formula & case & method & remark & isotropic ¹⁷O hyperfine coupling [MHz] & principal ¹⁷O hyperfine value (smallest in size) [MHz] & principal ¹⁷O hyperfine value (middle in size) [MHz] & principal ¹⁷O hyperfine value (largest in size) [MHz] \\
\hline
InGaZnO4 (amorphous) & O atom (neighbours Zn at 1.95 Å (which has 3 O), Zn at 1.98 Å (4 O), In at 2.15 Å (6 O), In at 2.34 Å (6 O); 2.83 Å from the defect) at an O vacancy holding one H (charge 0; as H on metal; the missing O was bonded to 1 In, 1 Ga and 1 Zn; nearest metals In at 1.9 Å, Zn at 2.0 Å, Ga at 2.3 Å, In at 2.8 Å and In at 3.5 Å) & r²SCAN & not checked against measurements; a learned potential made the glass; it may ionize in a larger cell; this form is never the stable one in HSE06 & -51.1 & -41.9 & -42.1 & -69.2 \\